Mo replacing W at the (114)[1-10] STGB in C11b WSi2, one impurity atom per 0.82 nm²; PBEsol (remark: not checked against measurements); minimum segregation energy over all sites, relative to a substitutional site in bulk WSi2 (negative if bound): -0.04 eV